With DFT (LDA), we obtain for WMoSSe$_{2}$Te in P3m1 (+2% biaxial strain parallel to (0001), zero out-of-plane strain) a calculated band gap of 0.0 eV.

With hybrid DFT (HSE06), we obtain for ZnSiSbP in I2$_{1}$2$_{1}$2$_{1}$ (lattice parameters set to ZnSiSbAs values) a calculated band gap of 1.1 eV.

Calculations on LiZrIrSi in F$\bar{4}$3m with hybrid DFT (HSE06) yield a calculated band gap of 2.2 eV.

Calculations on Zn$_{2}$OSe in P4/nmm with hybrid DFT (HSE06) yield a calculated band gap of 1.2 eV.

With HISS+SOC, we obtain for BaSrZr$_{2}$O$_{6}$ in R3m (at 15 GPa) (remark: doubtful: the cell's symmetry or starting geometry may have kept it from a lower structure) a calculated band gap of 5.8 eV.

Calculations on V$_{2}$MoNi in P4/mmm (at 1.5 GPa) with v2-sregTM yield a calculated band gap of 0.0 eV.

Calculations on RbNa$_{2}$VO$_{4}$ in I$\bar{4}$2m (lattice parameters set to KNa$_{2}$VO$_{4}$ values) with hybrid DFT (HSE06) yield a calculated band gap of 5.6 eV.

Calculations on W$_{2}$S$_{3}$I$_{2}$Br$_{2}$ in P1 with hybrid DFT (HSE06) yield a calculated band gap of 0.0 eV.

With M05-2X, we obtain for Al$_{4}$Se$_{4}$TeS in Pmm2 (-1.5% (100) biaxial strain) a calculated band gap of 5.6 eV.

With AM05, we obtain for CsRbCdNiF$_{6}$ in F$\bar{4}$3m (moments aligned ferromagnetically) a calculated band gap of 0.8 eV.

With hybrid DFT (HSE06), we obtain for MnCoCu2Te4 in #111 a calculated band gap of 0.0 eV.

Calculations on LaZr in Pm-3m with hybrid DFT (HSE06) yield a calculated band gap of 0.0 eV.